Calculated properties

LDA gives tetragonal CaZnO₂ in P4̄m2 a ΔEf of -2.36 eV/atom.

r2SCAN+D3(BJ)-ATM predicts that rhombohedral In₇N₂P₄As in R3m has a ΔEf of -0.13 eV/atom.

MACE-MPA-0 (machine-learned potential) gives monoclinic Sr₂TiSnO₆ in C2/m a ΔEf of -2.84 eV/atom.

HSE06 gives tetragonal Ir₃Si₂Al in P4/mmm a ΔEf of -0.71 eV/atom.

RPA@r2SCAN predicts that orthorhombic VMo₅ in Cmmm has a ΔEf of -0.09 eV/atom.

SCAN+rVV10 predicts that hexagonal Ni₃In₂Sn in P6/mmm has a ΔEf of -0.23 eV/atom.

PBEsol gives cubic Zr₃GaC in Pm3̄m a ΔEf of -0.60 eV/atom.

HSE06 gives Ti4NbVSi4 in P4/m a ΔEf of -0.82 eV/atom.

HSE06 gives HgIn4P4Se in R3m a ΔEf of -0.33 eV/atom.

optB88-vdW gives tetragonal Zn₂GeSiAs₄ in I4̄ a ΔEf of -0.17 eV/atom.

SevenNet-0 (machine-learned potential) predicts that rhombohedral Zr₂AlN in R3̄m has a ΔEf of -1.09 eV/atom.

r2SCAN-L gives tetragonal ZrTa₃Nb₄ in P4/mmm a ΔEf of 0.05 eV/atom.

HSE06 gives ZnPd2Cu in Fm-3m a ΔEf of -0.55 eV/atom.

LAK gives trigonal HfSi₂C₃ in P3m1 (remark: doubtful: it includes the strain energy of another functional's geometry) a ΔEf of -0.17 eV/atom.

PET-OMat-S (machine-learned potential) predicts that orthorhombic Pt₃Ag in Cmmm has a ΔEf of -0.02 eV/atom.

rVV10 gives trigonal GaAl₃N₃Sb in P3m1 a ΔEf of -0.96 eV/atom.

vdW-DF-cx gives cubic Ta₃Ru in Fm3̄m a ΔEf of -0.20 eV/atom.

HSE06 predicts that tetragonal Na₂LiTaS₄ in P4̄2m has a ΔEf of -1.27 eV/atom.

PBEsol gives Ba2Mg2As2O in I4/mmm a ΔEf of -1.47 eV/atom.

PBEsol gives hexagonal Ti₂MoCu₆ in P6/mmm a ΔEf of -0.05 eV/atom.

LDA predicts that hexagonal CaAuB in P6̄m2 has a ΔEf of -0.21 eV/atom.

PET-MAD-S 1.6 (machine-learned potential) gives tetragonal KN3 in I4/mcm a ΔEf of -0.25 eV/atom. In experiments on it, the formation enthalpy is -0.33 kcal/mol.

TM gives K3ClI2 in P-3m1 a ΔEf of -1.81 eV/atom.

r2SCAN gives MgAg2SnSe4 in I-42m a ΔEf of -0.58 eV/atom.